Computed values

chalcopyrite As2MgSn / r²SCAN+rVV10 / phonon thermal conductivity κph in the direction where it is highest, from the Boltzmann equation with r2SCAN at 300 K 13.43 W/(m·K)
orthorhombic B2C2Mg (Pnnm) / DFT-r2SCAN / phonon thermal conductivity κph in the direction where it is highest, from the Boltzmann equation with r2SCAN at 300 K 82.05 W/(m·K)